Compound & Case & Method & Remark & Result \\
\hline
initially clean Ge(100)-p(2×2) with buckled dimers after adsorption of 6.3 H atoms per nm² & cell area 1.28 nm² & r²SCAN+rVV10 & from a provisional projection & baseline mean ICOHP per surviving Ge–Ge back bond, prior to modification, surface Ge that goes on to bond 1 added H -4.86 eV; back-bond strength as mean ICOHP after modification, intact Ge–Ge bonds of surface Ge bonded to 1 added H -5.08 eV \\
Si$_{0.5}$Ge$_{0.5}$(100)-(2×1), one H on each dimer atom, with 0.8 H nm⁻² subsequently substituted by Cl & cell area 1.23 nm² & r²SCAN+rVV10 & from a provisional projection; one random arrangement of the alloy & mean ICOHP in the starting surface of the silicon–germanium back bonds that remain intact, surface Si subsequently bonded to 1 added Cl -5.31 eV; final-state average ICOHP of the unbroken back bonds to Ge of surface Si atoms having 1 added Cl neighbours -5.29 eV \\